| crystal | symmetry | case | theory | remark | ¹⁷O nuclear quadrupole coupling e²Qq/h [MHz] |
|---|---|---|---|---|---|
| HfO2 | Pca21 | Al(Hf)–Y(Hf) pair, charge -1, spin 1/2, about C1 symmetry, nucleus: O with 2 Hf at 2.05 to 2.09 Å and 1 Y at 2.13 Å, 2.93 Å from the atom with the most spin | PBEsol on HSE06 geometries | this charge is never the stable one; the electron may be partly the host's own; the sign means little, as η is near 1 | 1.51 |
| A-type La2O3 | - | N(O)–Sr(La) pair, charge +3, spin 1/2, on the O site with 4 La at a mean 2.39 Å, about C1 symmetry, nucleus: O with 6 La at 2.60 to 2.80 Å, 3.23 Å from the atom with the most spin | r2SCAN on HSE06 geometries | the sign means little, as η is near 1 | 0.66 |